DFT results

AsInS<sub>3</sub>Se [P1, no. 1] | SCAN0 | calculated band gap: 3.67 eV